First-principles data

When an O atom (bonded to 3 In; 2.98 Å from the defect) at an O vacancy (charge 0; the missing O was bonded to 1 In and 3 Zn; nearest metals Zn at 1.5 Å, Zn at 1.7 Å, Zn at 1.7 Å, Zn at 2.7 Å and In at 3.0 Å) in amorphous oxide of In and Zn in the atomic ratio 1:1 is calculated with r2SCAN meta-GGA (remark: such values missed their lab check; a learned potential made the glass; it may ionize in a larger cell; includes a lasting rearrangement of the glass), the quadrupole coupling C_Q of ¹⁷O is 4.05 MHz and the field-gradient asymmetry η is 0.54.
We ran r2SCAN + T-matrix and Boltzmann transport on Ga on Be's site in wurtzite BeO (space group P63mc) (charge +1, no free-carrier scattering, 1e20 defects/cm³, averaged over directions) (remark: this method missed its lab check on dopants that give free carriers) and found that its lattice thermal conductivity at 300 K (with only the defect's mass change) is 191 W/(m K).